r²SCAN+rVV10 run on strontium lanthanum silver telluride (SrLaAgTe3) (Cmcm) finished: mean Bader charge (Ag) = -0.02 e, mean Bader charge (Sr) = 1.51 e, mean Bader charge (La) = 1.73 e, mean Bader charge (Te) = -1.07 e
r²SCAN+rVV10 run on C14H18F4I2N2S2 (P-1) finished: mean Bader charge (C) = 0.22 e, mean Bader charge (H) = 0.08 e, mean Bader charge (N) = -1.09 e, mean Bader charge (S) = -0.04 e, mean Bader charge (I) = 0.28 e, mean Bader charge (F) = -0.69 e
DFT-r2SCAN run on Li2CaSiSe4 (I-42m) finished: mean Bader charge (Li) = 0.89 e, mean Bader charge (Ca) = 1.56 e, mean Bader charge (Si) = 2.28 e, mean Bader charge (Se) = -1.40 e
DFT-r2SCAN run on La8Co2Rh3 (C2/m) finished: mean Bader charge (La) = 1.01 e, mean Bader charge (Co) = -1.48 e, mean Bader charge (Rh) = -1.70 e
DFT-r2SCAN run on Sr2Mg5In3 (Ibam) finished: mean Bader charge (Sr) = 1.35 e, mean Bader charge (Mg) = 0.94 e, mean Bader charge (In) = -2.46 e
r²SCAN+U+rVV10 run on V2BrCl3 (C2/m) finished: mean Bader charge (V) = 1.41 e, mean Bader charge (Br) = -0.65 e, mean Bader charge (Cl) = -0.72 e
DFT-r2SCAN run on KBrF6 (R-3m) finished: mean Bader charge (K) = 0.93 e, mean Bader charge (Br) = 2.42 e, mean Bader charge (F) = -0.56 e
DFT-r2SCAN run on scandium palladium phosphide (ScPdP) (P2_1/m) finished: mean Bader charge (Sc) = 1.63 e, mean Bader charge (Pd) = -0.49 e, mean Bader charge (P) = -1.14 e
DFT-r2SCAN run on Sc-Ti-Co compound ScTi4Co5 (P4/mmm) finished: mean Bader charge (Sc) = 1.44 e, mean Bader charge (Ti) = 1.33 e, mean Bader charge (Co) = -1.35 e
DFT-r2SCAN run on Zr-Au-In compound Zr4Au2In5 (P2/m) finished: mean Bader charge (Zr) = 1.22 e, mean Bader charge (Au) = -1.23 e, mean Bader charge (In) = -0.49 e
r²SCAN+rVV10 run on C7H6CoN4 (C2/c) finished: mean Bader charge (Co) = 1.26 e, mean Bader charge (C) = 0.26 e, mean Bader charge (N) = -0.86 e, mean Bader charge (H) = 0.06 e
r²SCAN+U run on thallium strontium plutonium bromide (TlSrPuBr6) (P-31c) finished: mean Bader charge (Tl) = 0.75 e, mean Bader charge (Sr) = 1.60 e, mean Bader charge (Pu) = 1.96 e, mean Bader charge (Br) = -0.72 e
DFT-r2SCAN run on praseodymium osmium germanide (Pr3Os4Ge13) (Pm-3n) finished: mean Bader charge (Pr) = 1.61 e, mean Bader charge (Os) = -0.93 e, mean Bader charge (Ge) = -0.08 e
DFT-r2SCAN run on Ca2Cu3ZnAs4 (P-4m2) finished: mean Bader charge (Ca) = 1.45 e, mean Bader charge (Cu) = 0.04 e, mean Bader charge (Zn) = 0.48 e, mean Bader charge (As) = -0.87 e
r²SCAN+rVV10 run on lead tin sulfide (Pb2SnS3) (Imm2) finished: mean Bader charge (Pb) = 1.04 e, mean Bader charge (Sn) = 1.06 e, mean Bader charge (S) = -1.05 e
DFT-r2SCAN run on Zr-Pt compound ZrPt4 (Imma) finished: mean Bader charge (Zr) = 1.97 e, mean Bader charge (Pt) = -0.49 e
DFT-r2SCAN run on Co-Rh-Zn-Ga compound CoRh4ZnGa2 (P4/mmm) finished: mean Bader charge (Co) = 0.52 e, mean Bader charge (Rh) = -0.57 e, mean Bader charge (Zn) = 0.51 e, mean Bader charge (Ga) = 0.62 e
r²SCAN+rVV10 run on C22H18N2O4 (P-1) finished: mean Bader charge (C) = 0.23 e, mean Bader charge (H) = 0.14 e, mean Bader charge (O) = -1.24 e, mean Bader charge (N) = -1.33 e
DFT-r2SCAN run on rubidium platinum germanide (RbPtGe2) (Cmcm) finished: mean Bader charge (Rb) = 0.75 e, mean Bader charge (Pt) = -1.04 e, mean Bader charge (Ge) = 0.15 e
DFT-r2SCAN run on Sr-Au-In compound SrAuIn3 (I4mm) finished: mean Bader charge (Sr) = 1.43 e, mean Bader charge (Au) = -1.23 e, mean Bader charge (In) = -0.07 e
DFT-r2SCAN run on calcium zinc oxysulfide (P6_3mc) finished: mean Bader charge (Ca) = 1.57 e, mean Bader charge (Zn) = 1.03 e, mean Bader charge (O) = -1.42 e, mean Bader charge (S) = -1.17 e
DFT-r2SCAN run on Mg-Rh-Cu compound Mg8RhCu2 (C2/m) finished: mean Bader charge (Mg) = 1.41 e, mean Bader charge (Rh) = -4.83 e, mean Bader charge (Cu) = -3.22 e
r²SCAN+rVV10 run on C11H8Br3O7Re (P-1) finished: mean Bader charge (Re) = 1.67 e, mean Bader charge (H) = 0.28 e, mean Bader charge (C) = 0.42 e, mean Bader charge (O) = -1.21 e, mean Bader charge (Br) = -0.02 e
DFT-r2SCAN run on sodium rhodium iridium sulfide (Na4Rh3IrS8) (R-3m) finished: mean Bader charge (Na) = 0.86 e, mean Bader charge (Rh) = 0.61 e, mean Bader charge (Ir) = 0.60 e, mean Bader charge (S) = -0.73 e